| crystal | space group | case | functional | remark | computed E_g [eV] | measured |
|---|---|---|---|---|---|---|
| orthorhombic TaIr | Pmma | - | HSEsol+SOC | - | 0.00 | - |
| cubic PtLi7 | Fm-3m | ε_biax = +1% in the (001) plane | PBEsol | - | 0.00 | - |
| hexagonal CdAl2HfO6 | P-6m2 | - | PBEsol | - | 0.00 | - |
| triclinic ZnTl3AsSe4 | P1 | +1% biaxial strain in (001), no Poisson relaxation | HSE06 | - | 0.77 | - |
| tetragonal HfTa2Mn3 | P4/mmm | - | r²SCAN | - | 0.00 | - |
| orthorhombic MgNb2O5 | Cmcm | - | TM | - | 0.16 | - |
| tetragonal CdAs2 | I4122 | - | sX-LDA | - | 0.67 | band gap = 1.0 eV (tetragonal) |
| monoclinic Sr2AuAsO6 | C2/m | ε_biax = +0.75% in the (010) plane | PBEsol | - | 1.67 | - |
| Zn4SSe3 | Pmm2 | - | r²SCANh | - | 2.61 | - |
| rhombohedral Ag2Zn3In3 | R32 | - | r²SCAN | - | 0.00 | - |
| monoclinic PbZrO3 | P21/m | - | HSE06 | - | 3.90 | - |
| Li2PtAl | F-43m | - | r²SCAN | - | 0.00 | - |
| USi3 | Pm-3m | +1.5% biaxial strain in the (001) plane | OFR2 | - | 0.00 | unstrained USi3 (cubic, Pm-3m): band gap = 0 eV (metallic, no gap) |
| monoclinic FePO4 | C2 | - | HSE06 | - | 4.33 | - |
| monoclinic Pb6STe5 | C2/m | - | HSE06 | - | 1.15 | - |
| tetragonal Ge3SeTe2 | I4/mmm | - | HSE06 | - | 0.37 | - |
| orthorhombic GeS | - | +5.4% shear deformation between [100] and [010] | MS2 | - | 1.23 | unstrained GeS (Pnma): band gap = 1.8 eV (300 K) |
| Ca2MgPt4Ge3 | P-4m2 | -3% biaxial strain in the (110) plane, other dimensions held | HISS | - | 0.00 | - |
| tetragonal Zr8Ru3Zn | P4/mmm | - | HSE06 | - | 0.00 | - |
| hexagonal BaAg2Sn3 | P6/mmm | - | r²SCAN+SOC | - | 0.00 | - |
| rhombohedral V3Cr2 | R-3m | at the lattice parameters of V3Mo2 | r²SCAN | - | 0.00 | - |
| tetragonal WMo4Ge3 | I4/mcm | - | BEEF-vdW | - | 0.00 | - |
| monoclinic CaCd5Se6 | C2/m | - | M11 | - | 5.82 | - |
| Ni4SiGe3 | Pm | - | revTPSS | - | 0.00 | - |
| Ta6Ni7 | R-3m | - | LDA | - | 0.00 | - |
| tetragonal La2Pt2Pd4B | I4/mmm | ε_biax = -2% in the (001) plane | OFR2 | - | 0.00 | - |
| Ga2TeS | P-3m1 | - | rev-vdW-DF2 | - | 0.00 | - |
| hexagonal MgZn5Se6 | P-62m | - | PBEsol | doubtful: the gap is so narrow that the bands may be crossed or inverted | 0.05 | - |
| RbMgAuTe2 | Cmme | - | DD-r²SCANH | - | 3.32 | - |
| monoclinic NaLa2TaO6 | P21/c | - | HSE06 | - | 5.72 | - |
| C10H18Br2N4S2Sn | P-1 | at 1.5 GPa | HSE06+D3(BJ) | - | 4.56 | - |
| orthorhombic BeHg3SeTe3 | Amm2 | pressure: 2 GPa | HSE06 | - | 0.62 | - |